Simulation summary

BiSb2Te4 [R-3m, rhombohedral] by rVV10 (remark: without LO-TO splitting) => highest-frequency Γ mode without LO–TO splitting 127 cm^-1
rock salt gallium telluride [Fm-3m, cubic], (001) facet, d_slab = 8.7 Å by r2SCAN-L => E_surf 0.22 J m-2